First-principles data

V_O defect in amorphous In-Ga-Zn oxide, In/Ga/Zn = 2/1/2 (Fermi level at the conduction band minimum, against ½O2) was studied in DD-PBE0 (remark: a learned potential made the glass; not checked against measurements), where its standard deviation over sites of the formation energy (charge +2) equals 0.66 eV.